Simulation summary

MoI4/SiH4/H2 thermal ALD of MoSi2 on Si-terminated hexagonal MoSi2(10-11) (doses: 10 Pa for 2 s then 100 Pa for 10 s then 100 Pa for 10 s, with 5 s purges) was studied in a mean-field microkinetic model on rev-vdW-DF2 (worse than guessing on published processes) (remark: this model missed its lab check; growth from the precursor alone may be false; whether it grows is reversed if a metal atom can join or leave the film with one halogen; saturation is unsure, as dense layers rebuild the surface; self-limited growth, off the film's composition), where its net Mo loading per cycle at T = 100 °C equals 0.30 atoms/nm² and its net Si loading per cycle at T = 100 °C equals 0.11 atoms/nm².